monoclinic Y5Te6 in C2/m, no. 12 was studied in r2SCAN+rVV10, where its wavelength (dip in reflectance) equals 720 nm and its reflectance (dip in reflectance) equals 6 %.

Within DFT (r2SCAN), monoclinic VRh2Pt8 in C2/m, no. 12 is found to have a states at the Fermi level of 1.12 per eV per atom.

TlCa3I8 in R-3m was studied in r2SCAN+rVV10, where its theoretical band gap with spin-orbit coupling equals 0.00 eV.

tetragonal Sr2Pd4ZnGe3 in P-4m2, no. 115 was studied in DFT (r2SCAN), where its energy of formation equals -0.71 eV per atom.

tetragonal La2NiIr3Sn4 in P-4m2, no. 115 was studied in DFT (r2SCAN), where its energy of formation equals -0.63 eV per atom.

hexagonal Mg6RhSb2 in P-62m, no. 189 was studied in DFT (r2SCAN), where its volume equals 21.7 Å³ per atom.

Within DFT (r2SCAN), tetragonal MgRh2Al in P4/mmm, no. 123 is found to have an elastic constant (C11) of 299 GPa, an elastic constant (C12) of 106 GPa, an elastic constant (C13) of 101 GPa, an elastic constant (C33) of 258 GPa, an elastic constant (C44) of 100 GPa and an elastic constant (C66) of 96.5 GPa.

orthorhombic Y2ReC2 in Pnma, no. 62 was studied in DFT (r2SCAN), where its resistivity times mean free path along worst axis equals 34.4 ×10⁻¹⁶ Ω m².